Calculated properties

We ran r2SCAN+rVV10//rev-vdW-DF2 on the reaction Ru(C2H5)Cp(CO)2* → RuCp(CO)2* + C2H5* on Ru(10-15) precovered with 8.9 NH per nm² (slab cell with a surface area of 1.69 nm²) (remark: the same calculation in rev-vdW-DF2 missed its lab check on clean surfaces' barriers; it binds differently on the clean surface) and found that its E_TS(covered) − E_TS(clean), both relative to the gas phase is 2.53 eV. When the reaction NH3* + F* → NH2* + HF* on Rh(111) precovered with 11.9 F per nm² (1.01 nm² cell) is calculated with optB88-vdW//rev-vdW-DF2 (remark: the same calculation in rev-vdW-DF2 missed its lab check on clean surfaces' barriers; the barrier may be too high, as the path starts above the reactants' lowest state; the saddle has no imaginary mode on a rigid slab; it binds differently on the clean surface), the E_TS(covered) − E_TS(clean), both relative to the gas phase is 0.99 eV.